Si4O5N2/Si(001) interface, Si dangling bond (backed by three Si, a model of the Pb1 centre) near the interface, 1.0 Å into the Si from interface 2, total charge 0, reaction: Si-H + H2O → Si-OH + H2 by RPBE (remark: one path at one site in one model; the bonds that change differ from those named; the products have a lower arrangement; not checked against measurements) → FS energy vs. lone neutral passivated center and H2O(g) 1.15 eV
amorphous Ga2O3, Ga atom (bonded to 5 O; 3.22 Å from the defect) at an O vacancy holding one H (charge +1; as H on metal; the missing O was bonded to 4 Ga; nearest metals Ga at 1.8 Å, Ga at 2.1 Å, Ga at 2.2 Å, Ga at 2.3 Å and Ga at 3.4 Å) by DFT (r2SCAN) (remark: not checked against measurements; a learned potential made the glass; without the cell's charged background, about 0.2 eV higher per unit of positive charge; with the core hole its sign may differ) → initial-state Ga 1s core-level binding energy shift relative to the Ga average in the defect-free film 0.31 eV, initial-state Ga 1s core-level binding energy shift relative to the same atom in the defect-free structure 0.08 eV
cubic NiAl (Pm-3m, No. 221), suspended 0.86 nm diameter [110]-oriented nanowire, periodic Al10Ni10 cell of 20 atoms, current parallel to the wire, at 300 K by DFT (r2SCAN) (remark: not checked against measurements) → ballistic conductance for a Fermi level shift of -0.2 eV 3.53 G₀, ballistic conductance for a Fermi level shift of -0.1 eV 4.99 G₀, ballistic conductance for a Fermi level shift of +0.1 eV 5.42 G₀, ballistic conductance for a Fermi level shift of +0.2 eV 7.43 G₀
bare Si(100), with buckled dimers (p(2×2)), surface Si atom (bonded to 3 Si, and to N of the adsorbate; 0.2 Å below the adsorbate-free surface's top heavy atom) beside the adsorbed product of the step SiMe3(NMe2) → SiMe3* + NMe2*, coverage 0.85 per nm² by r²SCAN+rVV10 (remark: the product may have lower forms) → smallest bond length d(Si–Si) 2.36 angstrom, upper end of the Si–Si bond-length range 2.44 angstrom, interatomic distance of the Si-N bond (substrate to adsorbate) 1.73 angstrom
the gas-phase dissociative electron attachment e⁻ + Mg(SMe)2 → Mg(SMe) + SMe⁻ by B2GP-PLYP-D3(BJ)//ωB97X-D3(BJ) (remark: not checked against measurements) → E_th (thermochemical, 0 K) 1.41 eV
the gas-phase reaction BHF2 → BF + HF by PBE0-D3(BJ) (remark: not checked against measurements) → ΔH_rxn at 298 K 374.5 kJ mol⁻¹, Δ_rS(298 K, 1 bar) 129 J/(mol K)
Al-doped t-ZrO2 (P42/nmc) with 6.25% cation substitution, 1.56% charge-compensating and 3.12% uncompensated O vacancies per O site, fully relaxed, single Zr30Al2O61 SQS by HSE06 on r²SCAN+rVV10 geometries (remark: the same calculation in r2SCAN+rVV10 missed its lab check) → energy relative to the polar o-phase (Pca2_1) 14.9 meV per formula unit
amorphous In-Ga-Zn-O (In:Ga:Zn = 2:1:2), O atom (bonded to 2 In, 1 Ga and 1 Zn; 2.90 Å from the defect) (the higher in coupling of 2 such) at an O vacancy holding one H (charge +1; as H on metal; the missing O was bonded to 2 In and 2 Zn; nearest metals Zn at 1.8 Å, Zn at 1.9 Å, In at 2.2 Å, In at 2.6 Å and Ga at 3.4 Å) by LAK on r²SCAN geometries (remark: such values missed their lab check; a learned potential made the glass) → ¹⁷O C_Q -1.65 MHz